Compound	Symmetry	Theory	Refractive index in PBEsol	Birefringence in PBEsol
CoSnTa2O8	Cmmm	PBEsol, on the structure from r²SCAN+U, of the electrons alone, at long wavelengths	2.519	0.248